DFT results

Na2PbO3 (space group C2/m)
functional: r2SCAN
Fröhlich coupling constant for electrons: 1.42
electron Fröhlich polaron binding energy E_pol: 83.8 meV
hole Fröhlich coupling constant α: 6.51
average LO phonon energy: 58 meV
high-frequency dielectric constant ε_∞ used in the polaron model: 3.99
static dielectric constant used in the polaron calculation: 10.9

Ba2YBiO6 (space group R-3, No. 148)
functional: PBEsol
Fröhlich coupling constant for electrons: 2.10
electron Fröhlich polaron binding energy E_pol: 107.2 meV
hole Fröhlich coupling constant α: 5.67
high-frequency dielectric constant ε_∞ used in the polaron model: 4.86
static dielectric constant used in the polaron calculation: 26.3
average LO phonon energy: 50 meV

LuBi2O4Cl (space group P4/mmm, No. 123)
functional: r2SCAN
Fröhlich coupling constant for electrons: 1.43
electron Fröhlich polaron binding energy E_pol: 69.0 meV
average LO phonon energy: 48 meV
high-frequency dielectric constant ε_∞ used in the polaron model: 5.11
static dielectric constant used in the polaron calculation: 23.2

YBi2O4I (space group P4/mmm, No. 123)
functional: r2SCAN
Fröhlich coupling constant for electrons: 1.22
electron Fröhlich polaron binding energy E_pol: 51.3 meV
average LO phonon energy: 42 meV
high-frequency dielectric constant ε_∞ used in the polaron model: 5.94
static dielectric constant used in the polaron calculation: 25.0

Zn2SnSe4 (space group I-4, No. 82)
functional: r2SCAN+rVV10
Fröhlich coupling constant for electrons: 0.38
electron Fröhlich polaron binding energy E_pol: 9.8 meV
hole Fröhlich coupling constant α: 0.73
Fröhlich polaron binding energy for holes: 18.8 meV
average LO phonon energy: 26 meV
static dielectric constant used in the polaron calculation: 10.4

LiBiSnI6 (space group P312, No. 149)
functional: r2SCAN+rVV10
Fröhlich coupling constant for electrons: 2.36
electron Fröhlich polaron binding energy E_pol: 42.8 meV
average LO phonon energy: 18 meV
static dielectric constant used in the polaron calculation: 43.0

Be2GeSe4 (space group I-4, No. 82)
functional: r2SCAN
Fröhlich coupling constant for electrons: 0.43
electron Fröhlich polaron binding energy E_pol: 19.1 meV
hole Fröhlich coupling constant α: 0.51
Fröhlich polaron binding energy for holes: 22.8 meV
high-frequency dielectric constant ε_∞ used in the polaron model: 6.97
static dielectric constant used in the polaron calculation: 9.3

NaSrP (space group P-62m, No. 189)
functional: r2SCAN+rVV10
Fröhlich coupling constant for electrons: 1.05
electron Fröhlich polaron binding energy E_pol: 34.8 meV
hole Fröhlich coupling constant α: 1.29
Fröhlich polaron binding energy for holes: 42.6 meV
average LO phonon energy: 33 meV
static dielectric constant used in the polaron calculation: 15.3

Ge4Ir4Sb2S7 (space group Cmc2_1, No. 36)
functional: PBEsol
Fröhlich coupling constant for electrons: 0.36
electron Fröhlich polaron binding energy E_pol: 11.2 meV
m_p* (large electron polaron): 0.681 m0
high-frequency dielectric constant ε_∞ used in the polaron model: 14.15
static dielectric constant used in the polaron calculation: 19.3
average LO phonon energy: 30 meV